Formula  Symmetry  System  Functional  Remark  Result
(100)-oriented MoTiGe₂Si₂ surface  C2, No. 5  6.3 Å thick  DFT-PBEsol  -  specific surface energy 1.8 J/m2
In₅P₄Sb  I4̄, No. 82  neutral native Sb interstitial (Sbᵢ), 30-atom supercell, elemental reference states  PBE+D3(BJ)  doubtful: it includes the strain energy of another functional's geometry  defect formation energy 3.4 eV
GaTlSeTe  R3m, No. 160  freestanding sheet, 4L  PBE+D3(BJ)  doubtful  workfunction 5.8 eV
In₃Al₅P₄As₄  P1, No. 1  -  PET-OMAD-S+D3(BJ) (machine-learned potential)  -  aggregate compressional wave velocity V_P 5.336 km s⁻¹; isotropic aggregate V_S 2.822 km s⁻¹; θ_D^el 331.5 K